Simulation summary

| Compound | System | Functional | Remark | Position of the +3/+2 defect level above the bixbyite In2O3 valence band maximum [eV] | Position of the +2/+1 defect level above the bixbyite In2O3 valence band maximum [eV] | Position of the +1/0 defect level above the bixbyite In2O3 valence band maximum [eV] |
|---|---|---|---|---|---|---|
| near-interface N_O after H addition in a stack of amorphous Al2O3 on (001)-oriented bixbyite In2O3 | at a depth of 7.2 Å from interface 1 in bixbyite In2O3 | TASK | one site in one model; a metastable level in HSE06; the passivant doesn't stay bonded at the defect; the same calculation in HSE06 missed its lab check | 0.71 | 0.26 | 0.15 |